First-principles data

Calculations on low-density amorphous InGaZnO4 (5.53 g/cm³) with one O atom replaced by Cl with HSE06 (relaxed in HSE06) (remark: a learned potential made the glass; not checked against measurements; the sites that gave a value needn't be typical) yield a site-to-site standard deviation of the oxygen vacancy filling energy (from ½Cl2, charge 0 → +1, E_F at the conduction band minimum) of 0.46 eV and a site-to-site standard deviation of the oxygen vacancy filling energy (from ½Cl2, charge +2 → +1, E_F at the conduction band minimum) of 0.66 eV.
With r2SCAN meta-GGA, we obtain for one F atom replacing one O atom in amorphous In-Ga-Zn oxide (In:Ga:Zn atomic ratio 2:1:2) (remark: a learned potential made the glass; not checked against measurements) a site-to-site standard deviation of the oxygen vacancy filling energy (from ½F2, charge +2 → +1, E_F at the conduction band minimum) of 0.46 eV.
Calculations on one F atom replacing one O atom in amorphous In-Ga-Zn oxide (In:Ga:Zn atomic ratio 4:2:3) with DD-PBE0 (remark: a learned potential made the glass; not checked against measurements; the sites that gave a value needn't be typical) yield a site-to-site standard deviation of the oxygen vacancy filling energy (from ½F2, charge +2 → +1, E_F at the conduction band minimum) of 0.34 eV.
Calculations on substitutional N on the O site in amorphous Ga-Zn-O (Ga:Zn = 1:5) with HISS (remark: a learned potential made the glass; not checked against measurements, and a related check on crystals missed) yield a site-to-site standard deviation of the oxygen vacancy filling energy (from ½N2, charge 0 → -1, E_F at the conduction band minimum) of 0.53 eV and a site-to-site standard deviation of the oxygen vacancy filling energy (from ½N2, charge +2 → -1, E_F at the conduction band minimum) of 0.95 eV.
Calculations on F occupying the oxygen site in a-Ga2O3 with HISS (remark: a learned potential made the glass; not checked against measurements) yield a site-to-site standard deviation of the oxygen vacancy filling energy (from ½F2, charge 0 → +1, E_F at the conduction band minimum) of 0.26 eV and a site-to-site standard deviation of the oxygen vacancy filling energy (from ½F2, charge +2 → +1, E_F at the conduction band minimum) of 0.61 eV.
Calculations on substitutional F on the O site in amorphous In-Zn-O (In:Zn = 1:1) with DD-PBE0 (remark: a learned potential made the glass; not checked against measurements; the sites that gave a value needn't be typical) yield a site-to-site standard deviation of the oxygen vacancy filling energy (from ½F2, charge 0 → +1, E_F at the conduction band minimum) of 0.39 eV.
With r2SCAN meta-GGA, we obtain for one Cl atom replacing one O atom in amorphous In-Ga-Zn oxide (In:Ga:Zn atomic ratio 1:1:2) (remark: a learned potential made the glass; not checked against measurements; the sites that gave a value needn't be typical) a site-to-site standard deviation of the oxygen vacancy filling energy (from ½Cl2, charge 0 → +1, E_F at the conduction band minimum) of 0.24 eV.
With HSE06 hybrid DFT, we obtain for N on O's site in amorphous In-Ga-Zn oxide (In:Ga:Zn = 10:1:1) (remark: a learned potential made the glass; not checked against measurements, and a related check on crystals missed; the sites that gave a value needn't be typical) a site-to-site standard deviation of the oxygen vacancy filling energy (from ½N2, charge 0 → -1, E_F at the conduction band minimum) of 0.50 eV and a site-to-site standard deviation of the oxygen vacancy filling energy (from ½N2, charge +2 → -1, E_F at the conduction band minimum) of 0.69 eV.
Calculations on F on O's site in amorphous In2O3 with HISS (remark: a learned potential made the glass; not checked against measurements; the sites that gave a value needn't be typical) yield a site-to-site standard deviation of the oxygen vacancy filling energy (from ½F2, charge 0 → +1, E_F at the conduction band minimum) of 0.37 eV and a site-to-site standard deviation of the oxygen vacancy filling energy (from ½F2, charge +2 → +1, E_F at the conduction band minimum) of 0.51 eV.
Calculations on substitutional Cl on the O site in amorphous In-Ga-O (In:Ga = 1:1) with DD-PBE0 (remark: a learned potential made the glass; not checked against measurements) yield a site-to-site standard deviation of the oxygen vacancy filling energy (from ½Cl2, charge +2 → +1, E_F at the conduction band minimum) of 0.71 eV.
Calculations on one N atom replacing one O atom in amorphous In-Ga-Zn oxide (In:Ga:Zn atomic ratio 1:1:4) with HSE06 hybrid DFT (remark: a learned potential made the glass; not checked against measurements, and a related check on crystals missed; the sites that gave a value needn't be typical) yield a site-to-site standard deviation of the oxygen vacancy filling energy (from ½N2, charge 0 → -1, E_F at the conduction band minimum) of 0.59 eV and a site-to-site standard deviation of the oxygen vacancy filling energy (from ½N2, charge +2 → -1, E_F at the conduction band minimum) of 0.51 eV.
Calculations on substitutional F on the O site in amorphous In-Zn-O (In:Zn = 2:1) with HISS (remark: a learned potential made the glass; not checked against measurements; the sites that gave a value needn't be typical) yield a site-to-site standard deviation of the oxygen vacancy filling energy (from ½F2, charge 0 → +1, E_F at the conduction band minimum) of 0.69 eV.
Calculations on substitutional Cl on the O site in amorphous In-Zn-O (In:Zn = 5:1) with HISS (remark: a learned potential made the glass; not checked against measurements; the sites that gave a value needn't be typical) yield a site-to-site standard deviation of the oxygen vacancy filling energy (from ½Cl2, charge +2 → +1, E_F at the conduction band minimum) of 0.53 eV and a site-to-site standard deviation of the oxygen vacancy filling energy (from ½Cl2, charge 0 → +1, E_F at the conduction band minimum) of 0.89 eV.
With HISS, we obtain for one N atom replacing one O atom in amorphous In-Ga-Zn oxide (In:Ga:Zn atomic ratio 3:1:1) (remark: a learned potential made the glass; not checked against measurements, and a related check on crystals missed; the sites that gave a value needn't be typical) a site-to-site standard deviation of the oxygen vacancy filling energy (from ½N2, charge +2 → -1, E_F at the conduction band minimum) of 1.13 eV.
Calculations on N on O's site in amorphous In-Ga-Zn oxide (In:Ga:Zn = 2:3:1) with DD-PBE0 (remark: a learned potential made the glass; not checked against measurements, and a related check on crystals missed; the sites that gave a value needn't be typical) yield a site-to-site standard deviation of the oxygen vacancy filling energy (from ½N2, charge 0 → -1, E_F at the conduction band minimum) of 0.57 eV and a site-to-site standard deviation of the oxygen vacancy filling energy (from ½N2, charge +2 → -1, E_F at the conduction band minimum) of 0.91 eV.
Calculations on one Cl atom replacing one O atom in amorphous In-Ga-Zn oxide (In:Ga:Zn atomic ratio 5:1:3) with DD-PBE0 (remark: a learned potential made the glass; not checked against measurements; the sites that gave a value needn't be typical) yield a site-to-site standard deviation of the oxygen vacancy filling energy (from ½Cl2, charge 0 → +1, E_F at the conduction band minimum) of 0.53 eV and a site-to-site standard deviation of the oxygen vacancy filling energy (from ½Cl2, charge +2 → +1, E_F at the conduction band minimum) of 0.88 eV.